Crystal & Symmetry & Case & Method & Remark & Surface formation energy [J/m²] \\
\hline
In2PSb & P21/m & (010) surface, 11.0 Å film & PBEsol & - & 0.47 \\
Ba2HgAsSb(010) surface & P21/m, no. 11 & 4.7 Å thick & optB88-vdW & doubtful: it includes the strain energy of another functional's geometry & 0.62 \\
Cu4Al(100) surface & I4/m, no. 87 & 8.6 Å thick & PBEsol & - & 1.91 \\
CdZn3Se3Te & P3m1 & (11-20) surface, 8.2 Å film & PBEsol & - & 0.21 \\
Mo4C3(11-20) surface & R3m, no. 160 & 4.5 Å thick & r2SCAN+SOC & doubtful: it includes the strain energy of another functional's geometry & 2.66 \\
ordered In0.75Al0.25N(11-20) surface & R-3m, no. 166 & 6.4 Å thick & PBEsol & - & 1.61 \\
Zr4CoAg & P4/mmm & (110) surface, 9.0 Å film & r²SCAN & doubtful: it includes the strain energy of another functional's geometry & 1.82 \\
LiP(010) surface & P21/c, no. 14 & 12.3 Å thick & LDA & doubtful: it includes the strain energy of another functional's geometry & 0.89 \\
RuWO5(110) surface & Amm2, no. 38 & 4.0 Å thick & PBEsol & - & 1.05 \\
Nb2W2Mo(010) surface & Fmm2, no. 42 & 4.5 Å thick & HISS & doubtful: it includes the strain energy of another functional's geometry & 3.23 \\
Zr2VMnGe2(001) surface & P-4m2, no. 115 & 7.1 Å thick & PBEsol & - & 1.97 \\
GdFeC2(010) surface & Amm2, no. 38 & 13.5 Å thick & r²SCAN & - & 2.16 \\
In2GaN3(10-10) surface & P-3m1, no. 164 & 5.5 Å thick & PET-OMAD-S (machine-learned potential) & - & 1.84 \\
Rb2WF4Cl2 & C2/m & (010) surface, 12.3 Å film & optPBE-vdW & doubtful: it includes the strain energy of another functional's geometry & 0.45 \\
TiWNi2Si2(010) surface & P21/m, no. 11 & 3.6 Å thick & r²SCAN & - & 2.48 \\
Sc2As & P4/nmm & (001) surface, 22.3 Å film & HSE06 & doubtful: it includes the strain energy of another functional's geometry & 1.16 \\
scheelite ErVO4(001) surface & - & 8.3 Å thick & PBEsol & doubtful: the run may have ended in a false, metastable or unconverged electronic or spin state & 0.71 \\
Cd2ZnS2Te(100) surface & Imm2, no. 44 & 8.3 Å thick & MACE-MPA-0 (machine-learned potential) & - & 0.20 \\
scheelite-type ScVO4(001) surface & I41/a, no. 88 & 7.9 Å thick & PET-MAD-S 1.6 (machine-learned potential) & - & 0.64 \\
ScHfAu4(110) surface & P4/mmm, no. 123 & 5.0 Å thick & PET-OMAD-S (machine-learned potential) & - & 1.23 \\
NiCuAl3(11-20) surface & R3m, no. 160 & 8.3 Å thick & r2SCAN+rVV10 & - & 1.63 \\
PdAg2 & Pnma & (001) surface, 4.5 Å film & SevenNet-l3i5 (machine-learned potential) & - & 1.00 \\
PdGa(001) surface & P213, no. 198 & 7.3 Å thick & HSE06 & doubtful: it includes the strain energy of another functional's geometry & 1.16 \\
CaBiS2Br(010) surface & C2/m, no. 12 & 4.0 Å thick & r²SCAN & - & 0.33 \\
Fe2RhAu(100) surface & I4/mmm, no. 139 & 3.8 Å thick & AM05 & doubtful: it includes the strain energy of another functional's geometry & 2.27 \\
AgOF & C2/m & (010) surface, 7.2 Å film & LDA & doubtful: it includes the strain energy of another functional's geometry & 0.34 \\
Ca6NiAs2 & P-62m & (10-10) surface, 6.8 Å film & LDA & doubtful: it includes the strain energy of another functional's geometry & 0.63 \\
MnGe(10-10) surface & P6/mmm, no. 191 & 7.2 Å thick & r²SCAN & - & 1.32 \\
Ca2CdAsBi(100) surface & Cmc21, no. 36 & 4.5 Å thick & LDA & doubtful: it includes the strain energy of another functional's geometry & 0.74 \\
PdGaAl & I4mm & (100) surface, 5.0 Å film & HISS & doubtful: it includes the strain energy of another functional's geometry & 1.30 \\
ordered In0.2Ga0.2Al0.6Sb(010) surface & Cm, no. 8 & 4.4 Å thick & r²SCAN & - & 0.49 \\
V2Ir3Zn(110) surface & P4/mmm, no. 123 & 7.9 Å thick & HSEsol & doubtful: it includes the strain energy of another functional's geometry & 3.06 \\